Calculated properties

optB86b-vdW gives Pb3HfTi2O9 [#164] (remark: doubtful: it includes the strain energy of another functional's geometry) an E_form of -2.62 eV atom⁻¹. PBEsol predicts that GeSi5N8 [#6] has a directional harmonic mean hole mass ⟨1/mh*⟩⁻¹ of 1.065 m0.